HSE06+SOC run on monoclinic HfZr2Ni3PdAs4 (space group Pm, no. 6), electron carriers finished: thermopower S with 1e+18 carriers/cm³ at 600 K = 4 μV/K, thermopower S with 1e+19 carriers/cm³ at 600 K = 4 μV/K, thermopower S with 1e+20 carriers/cm³ at 600 K = 0 μV/K, thermopower S with 1e+21 carriers/cm³ at 600 K = -30 μV/K
r²SCAN+SOC run on tetragonal KAlTe2 (space group I4/mcm, no. 140), free holes finished: thermopower S with 1e+18 carriers/cm³ at 600 K = 670 μV/K, thermopower S with 1e+19 carriers/cm³ at 600 K = 472 μV/K, thermopower S with 1e+20 carriers/cm³ at 600 K = 277 μV/K, thermopower S with 1e+21 carriers/cm³ at 600 K = 100 μV/K
HSE06+SOC run on orthorhombic BaNb2O6 (space group Pmma, no. 51), free holes finished: thermopower S with 1e+18 carriers/cm³ at 600 K = 794 μV/K, thermopower S with 1e+19 carriers/cm³ at 600 K = 595 μV/K, thermopower S with 1e+20 carriers/cm³ at 600 K = 397 μV/K, thermopower S with 1e+21 carriers/cm³ at 600 K = 198 μV/K
r²SCAN+SOC run on cubic YbMgNiH4 (space group P213, no. 198), free holes (remark: The undoped crystal's own electrons and holes change the coefficient by 10 μV/K or more up to 10²⁰ per cm³ at 300 K, up to 10²¹ at 600 K and up to 10²¹ at 900 K, and the second set's often at heavier doping and lower temperature too. Those values, of which some even have their sign reversed, hang on the gap, and on giving electrons and holes the same relaxation time. r2SCAN usually makes a gap too narrow. HSE06 gives these bands a gap of 1.86 eV; The holes are so heavy that they may hop rather than move in bands, which the calculation assumes) finished: thermopower S with 1e+18 carriers/cm³ at 600 K = -347 μV/K, thermopower S with 1e+19 carriers/cm³ at 600 K = -349 μV/K, thermopower S with 1e+20 carriers/cm³ at 600 K = -370 μV/K, thermopower S with 1e+21 carriers/cm³ at 600 K = -413 μV/K
r²SCAN+SOC run on monoclinic GaAl2N3 (space group Cc, no. 9), electron carriers finished: thermopower S with 1e+18 carriers/cm³ at 600 K = -530 μV/K, thermopower S with 1e+19 carriers/cm³ at 600 K = -339 μV/K, thermopower S with 1e+20 carriers/cm³ at 600 K = -177 μV/K, thermopower S with 1e+21 carriers/cm³ at 600 K = -58 μV/K
HSE06+SOC run on thortveitite-type Sc2Ge2O7 (space group C2/m), holes (remark: The holes are so heavy that they may hop rather than move in bands, which the calculation assumes) finished: thermopower S with 1e+18 carriers/cm³ at 600 K = 847 μV/K, thermopower S with 1e+19 carriers/cm³ at 600 K = 649 μV/K, thermopower S with 1e+20 carriers/cm³ at 600 K = 451 μV/K, thermopower S with 1e+21 carriers/cm³ at 600 K = 253 μV/K
HSE06+SOC run on Sr2Zn3O5 (space group Immm), holes finished: thermopower S with 1e+18 carriers/cm³ at 600 K = 694 μV/K, thermopower S with 1e+19 carriers/cm³ at 600 K = 496 μV/K, thermopower S with 1e+20 carriers/cm³ at 600 K = 298 μV/K, thermopower S with 1e+21 carriers/cm³ at 600 K = 107 μV/K
HSE06+SOC run on Ba2InO3Br (space group P4/nmm), holes finished: thermopower S with 1e+18 carriers/cm³ at 600 K = 604 μV/K, thermopower S with 1e+19 carriers/cm³ at 600 K = 406 μV/K, thermopower S with 1e+20 carriers/cm³ at 600 K = 209 μV/K, thermopower S with 1e+21 carriers/cm³ at 600 K = 46 μV/K
r²SCAN+SOC run on tetragonal CsAuCl3 perovskite, electron carriers (remark: The undoped crystal's own electrons and holes change the coefficient by 10 μV/K or more up to 10¹⁸ per cm³ at 600 K and up to 10¹⁹ at 900 K, and the second set's often at heavier doping and lower temperature too. Those values hang on the gap, and on giving electrons and holes the same relaxation time. r2SCAN usually makes a gap too narrow. HSE06 gives these bands a gap of 0.94 eV) finished: thermopower S with 1e+18 carriers/cm³ at 600 K = -364 μV/K, thermopower S with 1e+19 carriers/cm³ at 600 K = -379 μV/K, thermopower S with 1e+20 carriers/cm³ at 600 K = -187 μV/K, thermopower S with 1e+21 carriers/cm³ at 600 K = -38 μV/K
HSE06+SOC run on hexagonal ScAuGe (space group P63mc, no. 186), electron carriers finished: thermopower S with 1e+18 carriers/cm³ at 600 K = -1 μV/K, thermopower S with 1e+19 carriers/cm³ at 600 K = -2 μV/K, thermopower S with 1e+20 carriers/cm³ at 600 K = -11 μV/K, thermopower S with 1e+21 carriers/cm³ at 600 K = -55 μV/K
r²SCAN+SOC run on trigonal Mg3Bi2, free holes (remark: The undoped crystal's own electrons and holes change the coefficient by 10 μV/K or more up to 10²⁰ per cm³ at 300 K, up to 10²⁰ at 600 K and up to 10²⁰ at 900 K, and the second set's often at heavier doping and lower temperature too. Those values, of which some even have their sign reversed, hang on the overlap, and on giving electrons and holes the same relaxation time. r2SCAN can close a real gap. HSE06 gives these bands no gap) finished: thermopower S with 1e+18 carriers/cm³ at 600 K = -76 μV/K, thermopower S with 1e+19 carriers/cm³ at 600 K = -74 μV/K, thermopower S with 1e+20 carriers/cm³ at 600 K = -37 μV/K, thermopower S with 1e+21 carriers/cm³ at 600 K = 47 μV/K
r²SCAN+SOC run on tetragonal Ba4Ti3O10 (space group I4/mmm, no. 139), free holes finished: thermopower S with 1e+18 carriers/cm³ at 600 K = 797 μV/K, thermopower S with 1e+19 carriers/cm³ at 600 K = 598 μV/K, thermopower S with 1e+20 carriers/cm³ at 600 K = 402 μV/K, thermopower S with 1e+21 carriers/cm³ at 600 K = 216 μV/K
HSE06+SOC run on orthorhombic HgGeS (space group Pmmn, no. 59), electron carriers finished: thermopower S with 1e+18 carriers/cm³ at 600 K = -5 μV/K, thermopower S with 1e+19 carriers/cm³ at 600 K = -6 μV/K, thermopower S with 1e+20 carriers/cm³ at 600 K = -18 μV/K, thermopower S with 1e+21 carriers/cm³ at 600 K = -58 μV/K
r²SCAN+SOC run on alpha-Be3N2, electron carriers finished: thermopower S with 1e+18 carriers/cm³ at 600 K = -524 μV/K, thermopower S with 1e+19 carriers/cm³ at 600 K = -328 μV/K, thermopower S with 1e+20 carriers/cm³ at 600 K = -151 μV/K, thermopower S with 1e+21 carriers/cm³ at 600 K = -48 μV/K
HSE06+SOC run on hexagonal ordered Ga0.5Al0.5Te (space group P-6m2, no. 187), electron carriers finished: thermopower S with 1e+18 carriers/cm³ at 600 K = -576 μV/K, thermopower S with 1e+19 carriers/cm³ at 600 K = -378 μV/K, thermopower S with 1e+20 carriers/cm³ at 600 K = -186 μV/K, thermopower S with 1e+21 carriers/cm³ at 600 K = -68 μV/K
r²SCAN+SOC run on CaZnSn (space group P63/mmc), electrons (remark: The undoped crystal's own electrons and holes change the coefficient by 10 μV/K or more up to 10²¹ per cm³ at 300 K, up to 10²¹ at 600 K and up to 10²¹ at 900 K, and the second set's often at heavier doping and lower temperature too. Those values hang on the overlap, and on giving electrons and holes the same relaxation time. r2SCAN can close a real gap. HSE06 gives these bands no gap) finished: thermopower S with 1e+18 carriers/cm³ at 600 K = -52 μV/K, thermopower S with 1e+19 carriers/cm³ at 600 K = -53 μV/K, thermopower S with 1e+20 carriers/cm³ at 600 K = -61 μV/K, thermopower S with 1e+21 carriers/cm³ at 600 K = -77 μV/K
r²SCAN+SOC run on trigonal AlSiO3 (space group P-31m, no. 162), free holes finished: thermopower S with 1e+18 carriers/cm³ at 600 K = 632 μV/K, thermopower S with 1e+19 carriers/cm³ at 600 K = 435 μV/K, thermopower S with 1e+20 carriers/cm³ at 600 K = 246 μV/K, thermopower S with 1e+21 carriers/cm³ at 600 K = 115 μV/K
HSE06+SOC run on rhombohedral CdGaSbTe (space group R3m, no. 160), electron carriers finished: thermopower S with 1e+18 carriers/cm³ at 600 K = -215 μV/K, thermopower S with 1e+19 carriers/cm³ at 600 K = -93 μV/K
r²SCAN+SOC run on monoclinic SrSn(PO4)2 (space group C2/c, no. 15), electron carriers finished: thermopower S with 1e+18 carriers/cm³ at 600 K = -533 μV/K, thermopower S with 1e+19 carriers/cm³ at 600 K = -337 μV/K, thermopower S with 1e+20 carriers/cm³ at 600 K = -156 μV/K, thermopower S with 1e+21 carriers/cm³ at 600 K = -46 μV/K
r²SCAN+SOC run on orthorhombic ReP3 (space group Pnma, no. 62), electron carriers (remark: The undoped crystal's own electrons and holes change the coefficient by 10 μV/K or more up to 10¹⁹ per cm³ at 300 K, up to 10²⁰ at 600 K and up to 10²⁰ at 900 K, and the second set's often at heavier doping and lower temperature too. Those values hang on the gap, and on giving electrons and holes the same relaxation time. r2SCAN usually makes a gap too narrow. HSE06 gives these bands a gap of 0.39 eV) finished: thermopower S with 1e+18 carriers/cm³ at 600 K = -43 μV/K, thermopower S with 1e+19 carriers/cm³ at 600 K = -103 μV/K, thermopower S with 1e+20 carriers/cm³ at 600 K = -270 μV/K, thermopower S with 1e+21 carriers/cm³ at 600 K = -146 μV/K
HSE06+SOC run on monoclinic Na2Zn2O3 (space group P21/c, no. 14), free holes finished: thermopower S with 1e+18 carriers/cm³ at 600 K = 664 μV/K, thermopower S with 1e+19 carriers/cm³ at 600 K = 466 μV/K, thermopower S with 1e+20 carriers/cm³ at 600 K = 279 μV/K, thermopower S with 1e+21 carriers/cm³ at 600 K = 133 μV/K
HSE06+SOC run on monoclinic LaCuTeS (space group P21/c, no. 14), electron carriers finished: thermopower S with 1e+18 carriers/cm³ at 600 K = -512 μV/K, thermopower S with 1e+19 carriers/cm³ at 600 K = -316 μV/K, thermopower S with 1e+20 carriers/cm³ at 600 K = -141 μV/K, thermopower S with 1e+21 carriers/cm³ at 600 K = -36 μV/K
HSE06+SOC run on tetragonal LiIrSn4 (space group I4/mcm, no. 140), electron carriers finished: thermopower S with 1e+18 carriers/cm³ at 600 K = -20 μV/K, thermopower S with 1e+19 carriers/cm³ at 600 K = -20 μV/K, thermopower S with 1e+20 carriers/cm³ at 600 K = -24 μV/K, thermopower S with 1e+21 carriers/cm³ at 600 K = -34 μV/K
HSE06+SOC run on tetragonal Ag5BiF8 (space group I-4m2, no. 119), electron carriers finished: thermopower S with 1e+18 carriers/cm³ at 600 K = -661 μV/K, thermopower S with 1e+19 carriers/cm³ at 600 K = -463 μV/K, thermopower S with 1e+20 carriers/cm³ at 600 K = -266 μV/K, thermopower S with 1e+21 carriers/cm³ at 600 K = -90 μV/K